First-principles data

LAK gives TiMoCo6 (space group #187) (remark: doubtful: it includes the strain energy of another functional's geometry) a ΔHf of 0.29 eV atom⁻¹. HSE06 hybrid DFT predicts that YRhC (space group P42/mmc) has a ΔHf of -0.58 eV atom⁻¹.